Computed values

According to DFT (r2SCAN), HfN4Sc2Y [P2/m] has an unscreened plasma frequency of 4.99 eV, a Fermi velocity vF (rms) of 8.81 ×10⁵ m/s, a ρ·λ of 17.5 ×10⁻¹⁶ Ω m², a smallest intraband plasma frequency of 4.85 eV, a max. plasma freq. of 5.07 eV and a ρλ product along the best axis of 16.8 ×10⁻¹⁶ Ω m².
According to DFT (r2SCAN), AgBiC2O6 [C2/c] has an E_above_hull of 34 meV per atom, a cohesive energy of 4.96 eV per atom, a crystallographic density Dx of 5.52 g/cm^3 and a formation energy per atom including spin-orbit coupling of -1.165 eV per atom.
According to r2SCAN+rVV10, Cl4K2Pt [P4/mmm] has an average volume of potassium atoms by Bader partitioning of 20.2 Å³, an average volume of platinum atoms by Bader partitioning of 23.6 Å³ and an average volume of chlorine atoms by Bader partitioning of 29.9 Å³.
According to r2SCAN+U+rVV10, CrO8Re2 [C2/m] has an absolute local spin moment on Cr including SOC of 2.83 μ_B.
According to DFT (r2SCAN), Br2Cl3NY4 [C2/m] has a calculated band gap of 0.00 eV.
According to DFT (r2SCAN), AuBaIn6 [P4/mmm] has an interband ε2 at 0.5 eV of 55, an interband ε2 at 0.75 eV of 32, an interband ε2 at 1 eV of 30, an interband ε2 at 1.25 eV of 25, an interband ε2 at 1.5 eV of 24 and an interband ε2 at 2 eV of 25.
At the r2SCAN+rVV10 level, FeRbSe2 [C2/c] shows a mean Bader charge on rubidium atoms of 0.82 e, a mean Bader charge on iron atoms of 0.95 e and a mean Bader charge on selenium atoms of -0.89 e.
According to DFT (r2SCAN), Al6FeRu5 [Immm] has a largest local spin moment inside an integration sphere of 2.95 μ_B.
According to r2SCAN+rVV10, C13H19ClO3 [P21] has a shortest C–H bond length of 1.09 Å, a shortest C–O bond length of 1.21 Å, a minimum C–C interatomic distance of 1.51 Å and a shortest C–Cl bond length of 1.80 Å.
At the DFT (r2SCAN) level, B2ClLaO4 [P-1] shows an O 2p orbital occupancy per atom of 4.8, an oxygen 2p band centre (filled states only, valence band top at zero) of -3.27 eV, a Cl 3p orbital occupancy per atom of 5.4 and a chlorine 3p band centre (filled states only, valence band top at zero) of -1.03 eV.
At the DFT (r2SCAN) level, AlFe2Mn [F-43m] shows a bulk modulus of 152 GPa.
According to r2SCAN+rVV10, BaSb2O4 [C2/m] has a bulk modulus of 25 GPa.